Calculated properties

compound	symmetry	case	theory	remark	theoretical smallest valence-to-conduction band gap at the same k-point [eV]
cubic LaOH	F-43m	-	DFT-PBEsol	-	3.599
monoclinic Mo3Se3S2Te	Cm	-	HSE06+D3(BJ)	-	1.407
monoclinic W3CrO12	Cm	ε_biax = +2% in the (001) plane	rev-vdW-DF2	-	1.363
tetragonal BaCu2O2	I4_1/amd	+3% equibiaxial strain in (001), other strain components zero	DFT-PBEsol	-	1.198
triclinic C8H21NO4Se	P-1	-	HISS+SOC	-	7.038
CdZn2STe2	C222	-1% biaxial strain in the (001) plane	DFT-r2SCAN	-	0.459
monoclinic palladium diselenide	P2_1/c	-3% equibiaxial strain in (010), other strain components zero	optB88-vdW	doubtful: the gap is so narrow that the bands may be crossed or inverted	0.252
triclinic C14H6Mn2O6	P-1	under an applied pressure of 6 GPa	DFT (LDA)	-	2.468